Simulation summary

1. TaNb₂Se₅ (space group P2₁/m): r²SCAN+rVV10 (remark: the magnetic order is undecided) magnetic moment 0.0 μB per atom
2. TlCuFe₂Se₂S₂ (space group I4̄m2): DFT (r2SCAN) largest atomic moment 3.38 μB, magnetisation 0.00 T, lead of parallel spins over the best other order -417.9 meV per magnetic atom
3. SiB₂CS₂ (space group P3m1): r²SCAN+rVV10 volume 13 Å³ per atom
4. LiBa₄MnWTeO₁₂ (space group P3m1), double counting: following, kelvin: 600: PBEsol+DMFT at 600 K magnetic ions' share of the states at the poorer edge of the gap by DMFT, taken as 0 if there is no gap or a wide band sets it 0.00 %
5. FeNi₂ (space group Cmcm): r²SCAN with spin-orbit coupling in second variation orbital moment of the most magnetic atom in r2SCAN 0.053 μB
6. LiFe₃Ni₃SiP₃ (space group Amm2): DFT (r2SCAN) magnetic moment 0.0 μB per atom
7. Ga₂ZrO₃ (space group P4/nmm): DFT (r2SCAN) volume 13 Å³ per atom
8. Ge₂ON₂ (space group Pnnm): hybrid DFT (HSE06) calculated band gap 4.0 eV
9. NiCoO₂ (space group R3̄m): hybrid DFT (HSE06) formation energy -1.5 eV per atom
10. NaCrTe₂ (space group P3̄m1): DFT (r2SCAN) volume 26 Å³ per atom
11. Lu₆CdSnO₁₂ (space group R3): G0W0 with the Wannier-Mott model (from r²SCAN) (remark: with the binding by the Wannier-Mott model) calculated optical gap by G0W0 and the Bethe-Salpeter equation 5.04 eV
12. Ca₄Y₂Mn₃Al₉ (112) surface (space group C2/m): DFT (r2SCAN) surface energy 1.2 J/m²